Computed values

Calculations on Al<sub>2</sub>Ru<sub>3</sub>Si [P-3m1, #164] with DFT-LDA yield a density of states within about 0.4 eV of the Fermi level of 0.506 states/eV per atom. Calculations on Hf2N2O [I4/mmm] with HSE06@PBE yield a calculated smallest direct gap of 3.482 eV. With PET-OMAD-S (machine-learned potential), we obtain for the (010) surface of CV2 [Pbcn] (5.7 Å film) a surface energy of 3.49 J/m2. With DFT (PBE), we obtain for a chlorine-for-oxygen substitution (Cl<sub>O</sub>) in sinoite (disilicon dinitride oxide) (1-in-6 replacement) (remark: doubtful: it includes the strain energy of another functional's geometry) a substitution energy of 6.29 eV. With PBE+D3(BJ), we obtain for WMo3S2Se6 [P3m1] a lattice constant a of 3.244 Å and a lattice constant c of 25.19 Å. With PET-OMat-S (machine-learned potential), we obtain for IrWO<sub>4</sub> [Cmmm, #65] (remark: doubtful: it relaxed to a cell whose proportions differ from the given one's by over 8%) a bulk modulus of 244 GPa. With DFT-LDA, we obtain for the (110) surface of Au<sub>2</sub>NaCs [P4/mmm, #123] (11.1 Å thick layer) a density of states within about 0.2 eV of the Fermi level of 0.085 states/eV per atom. Calculations on V<sub>2</sub>Ti<sub>4</sub>ZrHfSi<sub>8</sub> [Cmmm, #65] with DFT (PBE) yield a volume of 15.0 Å³/atom. With DFT (PBE), we obtain for an antimony-for-silicon substitution (Sb<sub>Si</sub>) (site 5 of 6) in Ti<sub>2</sub>ZrHfSi<sub>8</sub> [Cm, #8] (1-in-16 replacement) a substitution energy of 1.74 eV. Calculations on the (110) surface of CsCl-type CoSi [Pm-3m] (11.7 Å film) with vdW-DF yield a density of states within about 0.2 eV of the Fermi level of 0.618 states/eV per atom, a spin polarisation near the Fermi level of -15.07 % and a largest spin moment on one atom of 0.561 μB. With SevenNet-0 (machine-learned potential), we obtain for the (11-20) surface of Nb<sub>2</sub>CO [P-6m2, #187] (6.0 Å thick layer) a surface energy of 1.68 J/m2. Calculations on NbTaP<sub>4</sub> [Cm, #8] with DFT (PBEsol) yield a lattice constant a of 8.823 Å, a lattice constant b of 3.245 Å and a lattice constant c of 7.479 Å.